a-Al₂O₃ with an OH site density of 7.2 sites/nm², reaction [C2H5S2]* + MoCl5 → Cl* + [C2H5S2]MoCl4 at a full inhibitor layer of 1,2-ethanedithiol (bound by ethanedithiol + OH* → C2H5S2* + H2O; 2.7 per nm²), slab cell with a surface area of 1.11 nm² by r2SCAN+rVV10 (remark: an unconfirmed saddle; one patch of a glass that a learned potential made; the slab has a lower form) => reacting Mo···S separation at the transition state 2.43 Å, reacting Cl···Al separation at the transition state 2.79 Å, reacting Mo···Cl separation at the transition state 2.45 Å, reacting S···Al separation at the transition state 2.41 Å